Task: estimate the r2SCAN+rVV10 result for Ba2BiAlS5 in Pnma.
Answer: magnitude of CQ(Bi) 470 MHz, highest NQR transition frequency for Bi 77.2 MHz, Vzz at the Al nucleus -1.43 ×10²¹ V/m², η of the EFG at Al 0.96, magnitude of CQ(Al) 5.08 MHz and highest NQR transition frequency for Al 1.35 MHz